First-principles data

Sb substituting for Si at the Σ9 (221)[1-10] symmetric tilt grain boundary in fluorite CoSi2, solute replacing Si at 2.7 Å from the GB plane, coverage of 1 atom per 1.27 nm² | DFT (r2SCAN) (remark: not checked against measurements) | segregation energy E$_{seg}$ (zero: solute substituting in bulk CoSi$_{2}$, negative: bound): 0.11 eV
substitution of Si by Co at the coincidence interface formed by the Si-terminated (111) surface of CoSi$_{2}$ and the N-terminated (0001) surface of WC-type TaN, antisite substitution for Si at a distance of 2.6 Å from the interface plane, one antisite per 0.86 nm², 7:12 surface-cell coincidence, 10.9° rotation, strain on TaN -2.2% and -2.2% | DFT (r2SCAN) (remark: not checked against measurements; an idealized interface, with no sites tried inside the TaN; a lower structure may exist; the clean interface may be only metastable; the antisite atom relaxes over 1 Å off that site) | segregation energy E$_{seg}$ (zero: solute substituting in bulk CoSi$_{2}$, negative: bound): -0.11 eV
P substituting for Co at the coincidence interface of Si-terminated CoSi2(111) with Si-terminated 3C-SiC(111), solute occupying the most open Co site, one per 1.10 nm², surface cells matched 9:13, rotated by 13.9°, SiC strained 1.5% and 1.5% | DFT (r2SCAN) (remark: not checked against measurements; an idealized interface, with no sites tried inside the SiC) | segregation energy E$_{seg}$ (zero: solute substituting in bulk CoSi$_{2}$, negative: bound): 0.28 eV
Cu on an interfacial Si site (coincidence interface, Si-terminated CoSi$_{2}$(111) / β-Si$_{3}$N$_{4}$(0001)), 1 solute per 0.49 nm², 4:1 surface unit cell match, twist angle 0°, Si$_{3}$N$_{4}$ strain -1.2% and -1.2% | RPBE (remark: not checked against measurements; an idealized interface, with no sites tried inside the Si3N4) | segregation energy at the most stable site, relative to a substitutional site in bulk CoSi$_{2}$ (negative = favorable segregation): -0.41 eV
P substituting for Co at the coincidence interface of Si-terminated CoSi2(111) with Ru(0001), substituting on the most open Co site, one solute atom per 0.86 nm², matched at 7:13 surface cells, rotated by 5.2°, Ru strained by 2% and 2% | DFT (r2SCAN) (remark: not checked against measurements; an idealized interface, with no sites tried inside the Ru) | segregation energy E$_{seg}$ (zero: solute substituting in bulk CoSi$_{2}$, negative: bound): -0.40 eV
Si substituting for Co at the coincidence interface of Si-terminated CoSi2(111) with bcc Ta(110), substituting for Co 1.6 Å from the interface plane, one antisite atom per 1.22 nm², matched at 5:8 surface cells, rotated by 24.7°, Ta strained by 0.5% and -1.5% | DFT (r2SCAN) (remark: not checked against measurements; an idealized interface, with no sites tried inside the Ta) | segregation energy E$_{seg}$ (zero: solute substituting in bulk CoSi$_{2}$, negative: bound): 0.27 eV
S substituting for Co at the coincidence interface of Si-terminated CoSi2(111) with N-terminated wurtzite AlN(000-1), on the most strongly compressed Co site, 1.10 nm²/solute, 9:13 matched surface cells, rotated 13.9°, AlN strained by 0.7%/0.7% | DFT (r2SCAN) (remark: not checked against measurements; an idealized interface, with no sites tried inside the AlN) | segregation energy E$_{seg}$ (zero: solute substituting in bulk CoSi$_{2}$, negative: bound): 0.57 eV